{"formula": "germanium (100)-(2×1) surface with one SH group and one hydrogen atom per dimer and the groups lined up on one side of the row", "case": "band of the bend of GeH bonded to three Ge (8 modes per cell), slab model with a cell area of 1.3 nm²", "xc": "DFT-PBEsol", "remark": "not checked against measurements", "infrared intensity (per cell, field normal to the surface) [km/mol]": 0.8}